First-principles data

formula  case  method  remark  energy of substitution [eV]
chalcopyrite cadmium tin arsenide  point defect Li_Cd, 1 in 8  DFT-HSE06  doubtful  0.28